We ran PET-OMAD-S (machine-learned potential) on ordered AlP0.5As0.5 (R3m, No. 160) and found that its average volume per atom is 21.6 A^3/atom. When Zn4Pb3SiAs8 (C2, No. 5) is calculated with DFT-PBEsol, the average volume per atom is 25.0 A^3/atom. When Sc3GeN (Pm-3m, No. 221) (at 12 GPa) is calculated with r2SCAN+SOC, the average volume per atom is 15.1 A^3/atom. We ran MACE-MPA-0 (machine-learned potential) on CuAg7 (Fm-3m) (+1% biaxial strain in the (100) plane) and found that its average volume per atom is 17.6 A^3/atom.